Simulation summary

| Compound | Space group | Case | Method | Remark | Hydrogen adsorption energy ΔE_ads per adatom (referenced to ½ H₂, negative if favorable, without zero-point correction) [eV] |
|---|---|---|---|---|---|
| PtAl | P213 | free-standing 0.73 nm thick (100) film, 6 atomic layers, both faces Al/Pt-terminated and cut 0.92 Å above the next Al/Pt layer, with 4.2 H atoms/nm² adsorbed in an ordered layer on the top face | PBEsol on rescaled r²SCAN geometries | not checked against measurements | -0.41 |
| Co (cobalt) | P6₃/mmc | unsupported (0001) film with a thickness of 1.19 nm, made, thickness: 6 atomic layers, adsorbate: H (ordered, top side only), coverage: 9.6 atoms/nm² | r²SCAN on rescaled PBEsol geometries | not checked against measurements | -0.49 |